Simulation summary

1. TiTa2NbC4 (space group I-4m2), (100) surface, 8.8 Å film: HSE12s theoretical E$_{g}$ 0.00 eV
2. VRb$_{2}$As$_{2}$ (space group Ibam, #72), point defect $\mathrm{Bi_{V}}$, 1 of 6 replaced: PBEsol (remark: doubtful: it relaxed to a cell whose proportions differ from the given one's by over 8%) cell spin magnetic moment 4 μB, highest spin moment of any atom 1.127 μB